Calculated properties

| compound | space group | case | functional | remark | harmonic wavenumber [cm-1] |
|---|---|---|---|---|---|
| tetragonal zirconium orthosilicate | No. 141 | P-for-Si substitution neighboring an Y-for-Zr substitution, charge 0, C2v symmetry, local vibrational mode: the only one | HSE06 at r2SCAN's lattice | its lab check passed, but had no case like this; may lie within the host's longitudinal optical band | 1138 |